Relaxed structures from a DFT study of Co on C's site at the 30° Shockley partial in C (Fd-3m)

They can include metastable forms and reference structures, such as a clean host or a free molecule. Learned potentials proposed many of the starting structures, and made any amorphous part.

The defect in the perfect supercell (C575Co, charge -1, net moment 2 μB), relaxed in r2SCAN:
576
Lattice="13.0796 -12.3316 0 13.0796 12.3316 0 0 0 10.0687" pbc="T T T"
C 13.08 -10.788 0
C 14.531 -10.277 0
C 10.173 -8.73 0
C 14.53 -8.737 0
C 11.626 -8.218 -0.001
C 15.98 -8.226 0
C 7.266 -6.677 -0.001
C 11.624 -6.678 -0.001
C 15.978 -6.685 0.001
C 8.719 -6.164 -0.001
C 13.076 -6.166 -0.001
C 17.426 -6.176 0.001
C 8.719 -4.623 -0.001
C 13.075 -4.624 -0.001
C 17.407 -4.627 0.013
C 5.814 -4.11 0
C 10.171 -4.11 -0.001
C 14.525 -4.111 -0.001
C 5.813 -2.569 0
C 10.172 -2.57 0
C 23.255 -2.567 0.002
C 2.907 -2.056 0.001
C 7.266 -2.056 0
C 11.625 -2.057 -0.001
C 2.907 -0.515 0
C 7.266 -0.515 0
C 11.626 -0.516 0
C 20.337 -0.482 0.013
C 24.71 -0.508 0
C 0.002 0.001 0.001
C 4.359 -0.002 0
C 8.72 -0.002 0
C 13.08 -0.002 0
C 21.804 0.016 0.001
C 4.358 1.538 0
C 8.72 1.538 0.001
C 13.081 1.539 0
C 17.439 1.544 -0.001
C 21.801 1.551 0.001
C 10.175 2.05 0.001
C 5.812 2.051 0.001
C 14.533 2.054 0
C 18.891 2.063 0
C 23.255 2.063 0
C 5.809 3.59 0
C 10.177 3.588 0.004
C 14.534 3.596 0.001
C 18.892 3.601 0
C 7.266 4.108 0.002
C 11.63 4.106 0.003
C 15.987 4.111 0
C 20.345 4.114 -0.001
C 7.265 5.648 0.002
C 11.633 5.647 0.004
C 15.988 5.652 0.001
C 8.748 6.132 0.035
C 13.085 6.163 0.003
C 17.44 6.167 0
C 13.089 7.706 0.005
C 17.441 7.708 0
C 10.213 8.205 0.035
C 14.538 8.22 0.002
C 14.535 9.762 0.001
C 11.627 10.277 0.002
C 8.854 7.612 0.158
C 12.353 -10.275 1.258
C 12.351 -8.734 1.258
C 16.71 -8.738 1.258
C 9.446 -8.217 1.258
C 13.803 -8.222 1.258
C 9.445 -6.678 1.258
C 13.802 -6.681 1.259
C 18.162 -6.684 1.258
C 6.54 -6.164 1.258
C 10.898 -6.165 1.258
C 15.252 -6.168 1.259
C 6.54 -4.623 1.258
C 10.897 -4.624 1.258
C 15.247 -4.625 1.262
C 19.62 -4.632 1.251
C 7.992 -4.11 1.258
C 12.349 -4.111 1.258
C 16.693 -4.114 1.262
C 21.092 -4.125 1.279
C 3.635 -2.569 1.259
C 7.993 -2.569 1.258
C 12.351 -2.57 1.258
C 16.708 -2.57 1.257
C 21.08 -2.568 1.251
C 5.087 -2.055 1.259
C 9.446 -2.056 1.258
C 13.804 -2.056 1.258
C 18.166 -2.056 1.252
C 22.53 -2.054 1.256
C 0.729 -0.513 1.259
C 5.087 -0.515 1.259
C 9.446 -0.516 1.259
C 13.806 -0.515 1.258
C 18.165 -0.51 1.257
C 22.528 -0.509 1.258
C 2.181 0 1.259
C 6.54 -0.002 1.259
C 10.9 -0.003 1.259
C 15.259 0 1.257
C 19.615 0.019 1.262
C 23.981 0.003 1.258
C 2.18 1.541 1.259
C 6.54 1.538 1.259
C 10.902 1.536 1.26
C 15.26 1.541 1.258
C 23.98 1.544 1.258
C 19.616 1.554 1.262
C 3.632 2.053 1.259
C 7.993 2.051 1.26
C 12.355 2.052 1.26
C 16.712 2.057 1.258
C 21.072 2.063 1.259
C 7.995 3.589 1.262
C 12.356 3.593 1.261
C 16.713 3.598 1.258
C 21.072 3.602 1.259
C 5.084 4.107 1.258
C 9.457 4.088 1.274
C 13.809 4.109 1.26
C 18.166 4.114 1.258
C 9.462 5.611 1.28
C 13.811 5.65 1.261
C 18.166 5.654 1.258
C 6.54 6.161 1.256
C 10.914 6.155 1.269
C 15.263 6.166 1.26
C 10.943 7.706 1.28
C 15.265 7.707 1.26
C 12.377 8.218 1.274
C 16.715 8.222 1.259
C 12.36 9.763 1.262
C 13.81 10.277 1.26
C 13.08 -10.79 2.517
C 14.532 -10.277 2.517
C 10.172 -8.733 2.517
C 14.531 -8.736 2.517
C 11.624 -8.22 2.517
C 15.984 -8.223 2.517
C 7.266 -6.677 2.517
C 11.623 -6.679 2.517
C 15.983 -6.681 2.516
C 8.719 -6.164 2.517
C 13.075 -6.166 2.517
C 17.437 -6.168 2.515
C 8.718 -4.623 2.517
C 13.074 -4.625 2.517
C 17.435 -4.626 2.514
C 5.814 -4.11 2.517
C 10.171 -4.11 2.516
C 14.524 -4.112 2.517
C 18.894 -4.114 2.51
C 5.814 -2.569 2.517
C 10.172 -2.57 2.517
C 14.53 -2.57 2.516
C 18.894 -2.571 2.511
C 23.256 -2.569 2.518
C 2.909 -2.055 2.518
C 7.266 -2.056 2.517
C 11.625 -2.057 2.516
C 15.984 -2.055 2.515
C 20.349 -2.055 2.51
C 2.908 -0.514 2.518
C 7.267 -0.516 2.517
C 11.626 -0.517 2.517
C 15.985 -0.513 2.516
C 20.345 -0.509 2.514
C 24.708 -0.513 2.517
C 0.001 0.001 2.517
C 4.36 -0.001 2.517
C 8.72 -0.003 2.518
C 13.08 -0.002 2.517
C 17.438 0.001 2.515
C 21.8 0.003 2.515
C 4.36 1.54 2.517
C 8.721 1.536 2.519
C 13.081 1.539 2.518
C 17.439 1.544 2.516
C 21.799 1.545 2.516
C 10.177 2.045 2.522
C 5.813 2.053 2.518
C 14.534 2.054 2.517
C 18.891 2.064 2.517
C 23.252 2.058 2.516
C 5.813 3.594 2.517
C 10.179 3.58 2.525
C 14.535 3.596 2.518
C 18.891 3.602 2.518
C 7.267 4.106 2.518
C 11.632 4.103 2.522
C 15.987 4.111 2.517
C 20.345 4.115 2.517
C 7.267 5.647 2.518
C 11.635 5.645 2.523
C 15.989 5.652 2.518
C 8.725 6.154 2.525
C 13.088 6.163 2.522
C 17.441 6.168 2.517
C 8.723 7.704 2.539
C 13.097 7.707 2.525
C 17.442 7.709 2.517
C 10.185 8.219 2.525
C 14.543 8.22 2.522
C 14.537 9.763 2.519
C 11.63 10.277 2.518
C 12.352 -10.276 3.775
C 12.351 -8.735 3.775
C 16.711 -8.736 3.775
C 9.445 -8.219 3.775
C 13.804 -8.222 3.775
C 9.445 -6.678 3.775
C 13.803 -6.68 3.774
C 18.164 -6.681 3.774
C 6.54 -6.163 3.775
C 10.897 -6.165 3.775
C 15.256 -6.167 3.774
C 6.54 -4.623 3.776
C 10.896 -4.624 3.775
C 15.254 -4.625 3.773
C 19.618 -4.626 3.774
C 7.992 -4.11 3.775
C 12.347 -4.111 3.774
C 16.709 -4.112 3.772
C 21.077 -4.114 3.78
C 3.636 -2.569 3.776
C 7.993 -2.57 3.776
C 12.35 -2.57 3.775
C 16.712 -2.57 3.773
C 21.073 -2.568 3.774
C 5.088 -2.055 3.776
C 9.446 -2.056 3.776
C 13.803 -2.056 3.774
C 18.167 -2.056 3.772
C 22.528 -2.054 3.775
C 0.728 -0.513 3.776
C 5.087 -0.515 3.776
C 9.447 -0.517 3.776
C 13.805 -0.515 3.775
C 18.166 -0.513 3.773
C 22.526 -0.512 3.774
C 2.181 0 3.776
C 6.54 -0.002 3.776
C 10.901 -0.005 3.777
C 15.258 0 3.774
C 19.619 0.004 3.772
C 23.98 0.001 3.775
C 2.18 1.541 3.775
C 6.54 1.539 3.776
C 10.902 1.533 3.778
C 15.259 1.541 3.775
C 19.618 1.547 3.773
C 23.979 1.543 3.775
C 3.633 2.054 3.775
C 7.994 2.051 3.777
C 12.355 2.051 3.777
C 16.712 2.057 3.774
C 21.072 2.059 3.774
C 7.994 3.592 3.777
C 12.357 3.592 3.778
C 16.713 3.599 3.775
C 21.072 3.6 3.774
C 5.085 4.109 3.775
C 9.45 4.102 3.78
C 13.81 4.108 3.777
C 18.165 4.116 3.775
C 9.449 5.645 3.781
C 13.812 5.65 3.778
C 18.166 5.655 3.775
C 6.54 6.163 3.775
C 10.904 6.162 3.78
C 15.264 6.165 3.777
C 10.907 7.707 3.781
C 15.268 7.708 3.778
C 12.362 8.22 3.78
C 16.718 8.222 3.777
C 12.357 9.763 3.777
C 13.809 10.277 3.777
C 13.079 -10.79 5.034
C 14.532 -10.277 5.034
C 10.172 -8.733 5.033
C 14.531 -8.736 5.033
C 11.624 -8.22 5.033
C 15.984 -8.223 5.033
C 7.266 -6.677 5.033
C 11.623 -6.679 5.033
C 15.982 -6.681 5.032
C 8.719 -6.164 5.034
C 13.075 -6.166 5.032
C 17.435 -6.168 5.032
C 8.719 -4.623 5.034
C 13.073 -4.625 5.031
C 17.432 -4.626 5.03
C 5.814 -4.11 5.035
C 10.171 -4.11 5.034
C 14.522 -4.112 5.029
C 18.89 -4.114 5.033
C 5.814 -2.569 5.035
C 10.172 -2.57 5.034
C 14.529 -2.569 5.031
C 18.892 -2.569 5.033
C 23.255 -2.567 5.035
C 2.909 -2.055 5.035
C 7.266 -2.056 5.034
C 11.625 -2.057 5.034
C 15.983 -2.055 5.031
C 20.347 -2.052 5.033
C 2.908 -0.514 5.034
C 7.267 -0.516 5.035
C 11.626 -0.517 5.035
C 15.984 -0.513 5.031
C 20.344 -0.507 5.03
C 24.707 -0.512 5.034
C 0.001 0.001 5.034
C 4.36 -0.001 5.034
C 8.72 -0.003 5.035
C 13.08 -0.002 5.034
C 17.437 0.002 5.031
C 21.799 0.004 5.032
C 4.36 1.54 5.034
C 8.721 1.537 5.035
C 13.081 1.539 5.035
C 17.438 1.545 5.031
C 21.799 1.546 5.032
C 10.176 2.048 5.034
C 5.813 2.053 5.034
C 14.534 2.054 5.034
C 18.89 2.065 5.029
C 23.252 2.058 5.033
C 5.812 3.594 5.034
C 10.177 3.586 5.035
C 14.535 3.596 5.035
C 18.891 3.603 5.031
C 7.266 4.107 5.035
C 11.63 4.105 5.035
C 15.987 4.111 5.035
C 20.345 4.115 5.032
C 7.265 5.649 5.035
C 11.632 5.648 5.036
C 15.989 5.652 5.035
C 8.722 6.159 5.036
C 13.085 6.164 5.035
C 17.441 6.168 5.035
C 8.719 7.707 5.026
C 13.091 7.707 5.035
C 17.442 7.709 5.035
C 10.179 8.221 5.036
C 14.54 8.221 5.034
C 14.537 9.763 5.035
C 11.629 10.277 5.035
C 12.352 -10.275 6.292
C 12.351 -8.734 6.291
C 16.71 -8.738 6.292
C 9.446 -8.217 6.291
C 13.803 -8.222 6.291
C 9.445 -6.677 6.292
C 13.801 -6.681 6.29
C 18.16 -6.684 6.291
C 6.54 -6.164 6.293
C 10.898 -6.165 6.292
C 15.251 -6.168 6.289
C 6.54 -4.623 6.293
C 10.897 -4.624 6.292
C 15.243 -4.625 6.283
C 19.611 -4.629 6.293
C 7.993 -4.11 6.293
C 12.349 -4.111 6.291
C 16.686 -4.113 6.28
C 21.078 -4.115 6.283
C 3.635 -2.569 6.293
C 7.993 -2.569 6.293
C 12.351 -2.57 6.292
C 16.706 -2.569 6.288
C 21.073 -2.56 6.293
C 5.087 -2.055 6.293
C 9.446 -2.056 6.293
C 13.804 -2.056 6.291
C 18.163 -2.054 6.291
C 22.527 -2.052 6.293
C 0.729 -0.513 6.293
C 5.087 -0.515 6.293
C 9.446 -0.516 6.293
C 13.806 -0.515 6.292
C 18.163 -0.508 6.288
C 22.527 -0.507 6.29
C 2.18 0 6.292
C 6.54 -0.002 6.293
C 10.9 -0.003 6.293
C 15.259 0 6.291
C 19.612 0.026 6.28
C 23.98 0.004 6.292
C 2.179 1.54 6.292
C 6.539 1.538 6.293
C 10.901 1.537 6.294
C 15.259 1.541 6.292
C 23.98 1.545 6.291
C 19.614 1.557 6.283
C 3.632 2.053 6.292
C 7.993 2.051 6.293
C 12.354 2.052 6.294
C 16.712 2.057 6.291
C 21.072 2.064 6.289
C 7.993 3.591 6.293
C 12.355 3.593 6.294
C 16.713 3.598 6.292
C 21.072 3.602 6.29
C 5.083 4.107 6.292
C 9.452 4.097 6.289
C 13.808 4.109 6.294
C 18.166 4.115 6.292
C 9.453 5.629 6.288
C 13.81 5.651 6.294
C 18.166 5.654 6.293
C 6.537 6.162 6.293
C 10.907 6.16 6.293
C 15.262 6.166 6.294
C 10.923 7.708 6.288
C 15.264 7.707 6.294
C 12.367 8.22 6.289
C 16.715 8.222 6.294
C 12.358 9.764 6.293
C 13.809 10.277 6.293
C 10.173 -8.73 7.55
C 14.53 -8.737 7.55
C 15.979 -8.227 7.55
C 15.977 -6.685 7.547
C 13.076 -6.166 7.55
C 17.423 -6.175 7.545
C 13.074 -4.624 7.55
C 17.397 -4.625 7.525
C 14.524 -4.111 7.548
C 18.84 -4.125 7.538
C 14.529 -2.569 7.549
C 18.887 -2.565 7.549
C 15.982 -2.055 7.548
C 20.341 -2.001 7.538
C 15.984 -0.513 7.549
C 20.332 -0.474 7.525
C 17.438 0.003 7.548
C 21.802 0.018 7.545
C 17.438 1.545 7.55
C 21.801 1.552 7.547
C 18.89 2.064 7.548
C 23.255 2.064 7.55
C 8.731 6.149 7.541
C 8.79 7.657 7.451
C 10.192 8.216 7.541
C 13.08 -10.788 7.551
C 14.531 -10.278 7.55
C 11.626 -8.218 7.55
C 7.266 -6.677 7.551
C 11.624 -6.678 7.55
C 8.719 -6.164 7.551
C 8.719 -4.623 7.551
C 5.814 -4.11 7.552
C 10.171 -4.11 7.551
C 5.814 -2.569 7.552
C 10.172 -2.57 7.551
C 23.255 -2.561 7.551
C 2.907 -2.056 7.552
C 7.266 -2.056 7.551
C 11.625 -2.057 7.551
C 2.906 -0.515 7.551
C 7.266 -0.515 7.552
C 11.626 -0.516 7.551
C 24.71 -0.508 7.551
C 0.002 0.002 7.55
C 4.359 -0.002 7.551
C 8.72 -0.002 7.552
C 13.08 -0.002 7.551
C 4.358 1.538 7.551
C 8.72 1.539 7.552
C 13.08 1.539 7.552
C 5.812 2.051 7.551
C 10.175 2.051 7.553
C 14.534 2.055 7.551
C 5.808 3.59 7.551
C 10.176 3.59 7.553
C 14.534 3.596 7.552
C 18.891 3.602 7.55
C 7.264 4.107 7.551
C 11.629 4.107 7.553
C 15.987 4.111 7.551
C 20.345 4.115 7.55
C 7.259 5.646 7.551
C 11.631 5.648 7.554
C 15.988 5.652 7.552
C 13.084 6.164 7.553
C 17.44 6.168 7.552
C 13.086 7.707 7.553
C 17.441 7.708 7.552
C 14.537 8.22 7.553
C 14.535 9.762 7.552
C 11.627 10.279 7.551
C 12.356 -10.268 8.809
C 12.354 -8.73 8.809
C 16.703 -8.749 8.809
C 9.446 -8.217 8.809
C 13.805 -8.22 8.809
C 9.445 -6.677 8.809
C 13.803 -6.679 8.809
C 18.139 -6.72 8.808
C 6.54 -6.164 8.81
C 10.898 -6.164 8.809
C 15.254 -6.168 8.808
C 19.574 -6.196 8.806
C 19.401 -4.715 8.783
C 6.54 -4.623 8.81
C 10.897 -4.624 8.809
C 15.249 -4.625 8.808
C 7.993 -4.11 8.81
C 12.349 -4.111 8.809
C 16.696 -4.112 8.806
C 3.634 -2.569 8.81
C 7.993 -2.569 8.81
C 12.351 -2.57 8.809
C 16.707 -2.569 8.807
C 21.085 -2.333 8.783
C 5.087 -2.055 8.81
C 9.446 -2.056 8.81
C 13.804 -2.056 8.809
C 18.164 -2.054 8.805
C 22.538 -2.003 8.806
C 0.727 -0.515 8.81
C 5.087 -0.515 8.81
C 9.446 -0.516 8.81
C 13.806 -0.515 8.809
C 18.164 -0.509 8.807
C 22.554 -0.475 8.808
C 2.178 -0.002 8.81
C 6.54 -0.001 8.81
C 10.9 -0.003 8.81
C 15.259 0 8.809
C 19.614 0.016 8.806
C 23.992 0.024 8.809
C 2.177 1.537 8.81
C 6.539 1.539 8.81
C 10.901 1.537 8.811
C 15.259 1.541 8.809
C 19.616 1.551 8.808
C 23.988 1.556 8.809
C 3.627 2.047 8.81
C 7.993 2.054 8.811
C 12.354 2.053 8.811
C 16.712 2.057 8.809
C 21.072 2.062 8.808
C 7.993 3.595 8.811
C 12.355 3.593 8.812
C 16.713 3.598 8.81
C 21.072 3.601 8.809
C 5.068 4.089 8.809
C 9.451 4.105 8.813
C 13.808 4.109 8.811
C 18.166 4.114 8.809
C 9.455 5.643 8.817
C 13.81 5.651 8.812
C 18.166 5.654 8.81
C 10.905 6.161 8.813
C 15.262 6.166 8.811
C 10.91 7.702 8.817
C 15.263 7.707 8.811
C 12.358 8.218 8.813
C 16.715 8.222 8.81
C 12.354 9.762 8.811
C 13.806 10.276 8.811
Co 21.035 -4.084 8.868
C 18.853 -4.124 10.065
C 14.53 -2.57 10.067
C 18.89 -2.568 10.059
C 15.983 -2.055 10.066
C 20.345 -2.014 10.065
C 15.985 -0.513 10.067
C 17.438 0.002 10.067
